First-principles data

aqueous SiH(OH)2-H + F⁻ reaction (Si–H scission), 3 additional explicit H₂O, etchant at 1 mol L⁻¹, associative reaction path / ωB97M-V/SMD//B3LYP-D4 (remark: this method missed its lab check) / relative electronic energy of the pre-reactive complex (separated reactants set to zero): -55.4 kJ/mol / electronic energy of the first saddle point (Si–F bond formation) measured from the separated reactants: -26.4 kJ/mol / ΔE_elec of the first intermediate (adduct) vs. separated reactants: -42.7 kJ/mol / Eel(TS2, Si–H cleavage) − Eel(separated reactants): 9.6 kJ/mol / ΔEel(separated reactants → IM2, bond broken and new group on the central atom): -9.0 kJ/mol / E_elec(TS3, H transfer) − ΣE_elec(isolated reactants): -7.1 kJ/mol
amorphous InGaZnO_x (In/Ga/Zn molar ratio 3/1/1), In atom (bonded to 6 O at 2.13 to 2.26 Å), pristine, quenched model 6 / r2SCAN with semicore states (remark: such values missed their lab check, which had only other elements; a learned potential made the glass) / ¹¹⁵In nuclear quadrupole coupling constant (C_Q): 140 MHz
zincblende CdTe [F-43m, cubic], vacancy–indium complex (V(Cd)–In(Cd)), charge -1, atom: Te with 3 Cd at 2.78 to 2.79 Å, 2.6 Å from the defect / HSE06 ΔSCF on r2SCAN geometries (remark: such values missed their lab check, which had only other elements) / EB(Te 3d) − EB(Te 3d, perfect crystal): -0.80 eV
bare RuAl(110) surface, surface Ru atom (bonded to 6 Al and 4 Ru, and to C of the adsorbate; 0.1 Å above the adsorbate-free surface's top heavy atom; one of 4 alike) beside intact adsorbed MgCp2, adsorbed at an areal density of 1.00/nm² / RPBE ΔSCF on r2SCAN+rVV10 geometries (remark: its lab check passed, but had no case like this; partly dissociated, with a bond stretched by over 18%; its calibration, in a metal, may not carry over; at best metastable, as a reacted form is lower) / Ru 3d5/2 BE (vs. EF, one-point calibration to experiment): 278.66 eV
surface-fluorinated monoclinic HfO2(-111) (F coverage: 18.3 atoms/nm²), reaction Hf* + 4 F* + Sn(acac)2(g) → Hf vacancy + HfF3(acac)(g) + SnF(acac)(g) at a top Hf atom (originally bonded to 6 F; already out on the surface, 6.3 Å from its lattice site), rebuilt surface structure, A_cell = 1.31 nm² / r2SCAN+rVV10 (remark: this method missed its lab check on which materials etch; the surface has many rebuilt forms, and lower ones may exist; the surface is metastable, as it has a lower form) / energy change of the overall reaction per etched atom: 2.07 eV
gas-phase reaction SiF3I + HI → SiF2I2 + HF / ωB97X-D3(BJ) / ΔS‡(298 K, 1 bar) relative to separated reactants on the singlet surface: -138.0 J/(mol K) / zero-point energy correction to the activation enthalpy from separated reactants (singlet pathway): 4.9 kJ/mol
wurtzite AlN(0001) thin-film capacitor with its top and bottom Pt(111) electrodes shorted together, 8 cation planes thick, fcc Pt strained to fit the film, single domain, with 1/3 F added for each outermost cation at its top interface, polarized toward the top interface / r2SCAN+rVV10 (remark: not checked against measurements) / bulk ⟨Δz⟩ (mean out-of-plane polar cation–anion offset): 0.59 angstrom
T-phase (P42/nmc) ZrO2 (101) film with 6 layers of metal ions and vacuum on both sides, indexed on a 3.6 × 3.6 × 5.2 Å cell, bare, doped with 1 La for Zr and 1 F for O per 45 Å² cell, dopants in the middle layers / r2SCAN+rVV10 (remark: not checked against measurements; the k-mesh can miss a band edge) / ionization energy of the surface with the higher vacuum level: 7.16 eV / E_vac − E_VBM at the surface with the lower E_vac: 6.94 eV / electron affinity χ on the side with the higher vacuum level: 3.05 eV / electron affinity relative to the lower of the film's two vacuum levels: 2.83 eV / calculated electronic band gap (counting any surface states): 4.11 eV